GGA-PBEsol gives a Ti-on-Hf substitution (Ti_Hf) in VHf2TaC4 [R-3m] (1 in 8) a density of states within about 0.4 eV of the Fermi level of 0.333 states/eV per atom.
r2SCAN meta-GGA predicts that LiAgPbMnCl6 [R3] has a formation energy of -1.43 eV per atom.